## tetragonal UCo$_{2}$Ni$_{2}$Sn intermetallic [P$\bar{4}$m2, #115], superlattice, 2/2 stacking
PBEsol+SOC results
density of states within about 0.4 eV of the Fermi level: 1.415 states/eV per atom
largest spin moment on one atom: 0.388 μB
largest orbital moment on one atom, in size: 0.339 μB

## fluorite-type PtAl2 [Fm-3m]
PBEsol results
density of states within about 0.4 eV of the Fermi level: 0.393 states/eV per atom
shear modulus (Hill average): 41.62 GPa
Young's modulus (Hill average): 113.5 GPa
elastic constant C11: 185.8 GPa
elastic constant C12: 115.6 GPa
elastic constant C44: 46.63 GPa

## Zr2Sc2Co3Ga [P4/mmm], 4 + 4 superlattice
PBEsol results
density of states within about 0.4 eV of the Fermi level: 0.771 states/eV per atom
spin polarisation near the Fermi level: 4.17 %
largest spin moment on one atom: 0.459 μB
magnetocrystalline anisotropy (positive for an easy axis): 0.002 meV/atom
magnetocrystalline anisotropy per volume (positive for an easy axis): 0.016 MJ/m³
orbital moment of the most magnetic element: 0.019 μB

## GeScBiS2Te2 [Imm2], 3 + 3 superlattice
PBEsol results
density of states within about 0.4 eV of the Fermi level: 0.135 states/eV per atom

## monoclinic TaTiCo$_{2}$Pt$_{2}$Al$_{2}$ [P2/m, #10], superlattice, 2/2 stacking
r²SCAN results
density of states within about 0.4 eV of the Fermi level: 0.709 states/eV per atom

## orthorhombic IrCo$_{3}$ intermetallic [Imm2, #44]
r²SCAN results
density of states within about 0.4 eV of the Fermi level: 0.853 states/eV per atom
spin polarisation near the Fermi level: -44.61 %
largest spin moment on one atom: 1.941 μB

## rhombohedral gold nickel oxide (AuNiO$_{2}$) [R$\bar{3}$m, #166]
optB88-vdW results
density of states within about 0.4 eV of the Fermi level: 0.534 states/eV per atom
spin polarisation near the Fermi level: 57.15 %
largest spin moment on one atom: 0.761 μB

## tetragonal HfTiPd$_{2}$Ni$_{2}$Al$_{2}$ [P$\bar{4}$m2, #115], superlattice, 1/1 stacking
HSE06 results
density of states within about 0.4 eV of the Fermi level: 0.451 states/eV per atom

## monoclinic hafnium titanium oxide (HfTiO) [P2/c, #13], superlattice, 2/2 stacking
TPSS results
density of states within about 0.4 eV of the Fermi level: 0.351 states/eV per atom

## L12 TaCo3 [Pm-3m]
HSE06 results
density of states within about 0.4 eV of the Fermi level: 0.392 states/eV per atom

## trigonal TaNbCrMoC$_{2}$ [P3m1, #156], superlattice, 2/2 stacking
PBEsol results
density of states within about 0.4 eV of the Fermi level: 0.451 states/eV per atom

## tetragonal SrPtSnSiGe [P4mm, #99], superlattice, 2/2 stacking
HSE06 results
density of states within about 0.4 eV of the Fermi level: 0.235 states/eV per atom